First-principles data

compound	space group	system	theory	result
tetragonal AgPd2Hf	I4/mmm, no. 139	(112) surface	RPBE	ΔE_C (RPBE) 3.38 eV; ΔE_O (RPBE) -0.49 eV; ΔE_C* − ΔE_O* (RPBE) 3.87 eV
tetragonal Ni2NdSb2	P4/nmm, no. 129	(101) surface	RPBE	ΔE_C (RPBE) 2.80 eV
tetragonal Mo5As4	I4/m, no. 87	(110) surface	RPBE	ΔE_C (RPBE) 2.21 eV
orthorhombic SnPtPd4P	Pmm2, no. 25	(112) surface	RPBE	ΔE_C (RPBE) 3.24 eV; CH3 adsorption energy using the revised PBE functional of Hammer, Hansen and Nørskov 0.69 eV; C adsorption energy minus CH3 adsorption energy (RPBE) 2.55 eV